{"formula": "unsupported (110) nanosheet comprising 6 cationic layers of t-ZrO₂ (P42/nmc)", "case": "orientation given for a 3.6 × 3.6 × 5.2 Å bulk cell, excess oxygen bound as peroxide, 1 O per 26 Å² cell on each surface", "xc": "one-shot HSE06 on r2SCAN+rVV10 orbitals and geometries", "remark": "not checked against measurements; it may have no barrier to the lower form; only metastable", "surface energy (mean of both faces, relative to the crystal and free O2 at 0 K) [J/m2]": 1.8, "energy relative to the bulk monoclinic (P21/c) phase and free O2 at 0 K [meV per cation]": 594.6, "energy change from the bare film (per O added as a peroxide, taking up O2, negative if favorable) [eV]": 0.041, "change in ionisation energy from the bare film (from the bulk band edge, mean of both faces) [eV]": -0.01}
{"formula": "freestanding Hf₀.₅Zr₀.₅O₂ membrane with (010) faces and 6 cation layers, derived from the antipolar orthorhombic Pbca polymorph", "case": "layered order with alternate Hf and Zr planes, 10.0 × 5.2 × 5.1 Å reference cell for indices, -1.5% biaxial lattice strain, no surface passivation", "xc": "r2SCAN on r2SCAN+rVV10 geometries", "remark": "not checked against measurements", "surface energy (mean of both faces, relative to the equally strained crystal) [J/m2]": 1.9, "energy relative to the bulk monoclinic (P21/c) phase without strain [meV per cation]": 554.7, "energy of the equally strained crystal that it was cut from relative to the bulk monoclinic (P21/c) phase without strain [meV per cation]": 67.1, "magnitude of the difference between its faces' vacuum levels [eV]": 0.21}
{"formula": "a free-standing (110) film of 6 cation layers cut from tetragonal (P42/nmc) HfO2", "case": "indexed on a 3.6 × 3.6 × 5.2 Å cell, with 2 H2O taken up on each face per 26 Å² cell", "xc": "HSE06 on r2SCAN+rVV10 geometries", "remark": "the same calculation in r2SCAN+rVV10 missed its lab check; it may have no barrier to the lower form; only metastable", "surface energy (mean of both faces, relative to the crystal and free H2O at 0 K) [J/m2]": -0.1}